Computed values

crystal & space group & system & method & remark & result \\
\hline
gaseous CuCp(OH2) & - & name: aqua(cyclopentadienyl)copper & PBE0-D3(BJ)//ωB97X-D3(BJ) & not checked against measurements & VIE 6.87 eV; adiabatic ionisation energy to the rearranged cation 6.68 eV; vertical electron affinity 0.31 eV; adiabatic electron affinity (optimised anion fragmented but still loosely held together) 0.39 eV; anion vertical detachment energy (anion consists of loosely bound fragments) 1.61 eV \\
a free-standing (100) film of 2 cation layers cut from antipolar orthorhombic (Pbca) Hf0.5Zr0.5O2 & - & indexed on a 10.0 × 5.2 × 5.1 Å cell, Hf and Zr in alternate planes, bare & LDA on r2SCAN+rVV10 geometries & not checked against measurements & surface formation energy (mean of both faces) 1.9 J m-2; E_rel (reference: bulk monoclinic P21/c) 1586.5 meV per cation; E_rel of the parent crystal (reference: bulk monoclinic P21/c) 26.8 meV per cation; unsigned vacuum potential jump ΔV_vac between opposite faces 0.00 eV \\
ZrO2 & P42/nmc & Mo on Zr's site & r2SCAN & this charge state isn't settled & Bader charge of the Mo atom in charge state -2 1.81 e \\
a parallel bilayer of InSe midway between AbbA BccB and AbbA CaaC stacking & - & under a vertical pressure of 8 GPa, sites lettered from the bottom, anions in capitals & r2SCAN+rVV10 & not checked against measurements & energy (enthalpy) relative to AbbA BccB stacking 108.93 meV per unit cell; interlayer gap Δz between the interfacial atomic planes 2.569 Å \\
wurtzite GaN & P6₃mc & Hᵢ–Sc_Ga complex, charge -1, Cs symmetry, local vibrational mode: the 3rd highest of 4 & r2SCAN & - & harmonic frequency shift on replacing the defect's hydrogen with deuterium -314.5 1/cm; harmonic isotopic frequency ratio ω_H/ω_D (D substituted for the H atom of the defect) 1.356 \\
amorphous Al₂O₃ with 7.2 OH per 100 Å² of surface & - & inhibitor layer of HCOOH (bound by HCOOH + OH* → CHO2* + H2O), 1.11 nm² of surface per supercell & rev-vdW-DF2//r2SCAN+rVV10 & r2SCAN+rVV10 missed its lab check on layers' densities and losses; one patch of a glass that a learned potential made; sensitive to the site; the slab has a lower form & saturation uptake per unit area, until sites run out or further molecules gain over 0.8 eV less than the first 4.5 molecules per nm² \\
amorphous InGaZnO₄ (a-InGaZnO₄) & - & Ga atom (with a share of the trapped electrons; neighbours O at 1.84, 1.88 and 1.98 Å; nearest metal In at 2.65 Å; 2.17 Å from the defect) at an O vacancy holding one H (charge -1; as H on metal; the missing O was bonded to 3 In and 1 Ga; nearest metals Ga at 2.0 Å, Ga at 2.2 Å, In at 2.3 Å, In at 2.3 Å and In at 2.9 Å) & r2SCAN & not checked against measurements; a learned potential made the glass; metals trap two of the electrons, and in HSE06 such forms are almost never as stable as charge +1; includes a lasting rearrangement of the glass; without the cell's charged background, about 0.2 eV higher per unit of positive charge; with the core hole its sign may differ & Ga 1s BE shift (initial state only) vs. mean Ga BE of the defect-free film 0.45 eV; Ga 1s binding energy shift in the initial-state approximation, relative to the same atom without the defect -0.03 eV \\
gaseous InFBr2 & - & name: dibromofluoroindium & ωB97M-V//ωB97X-D3(BJ) & not checked against measurements & VIE 11.16 eV; IP_ad 10.62 eV; vertical electron affinity 1.22 eV; electron affinity E(optimized neutral) − E(optimized anion) 2.42 eV; vertical electron detachment energy of the anion 3.42 eV \\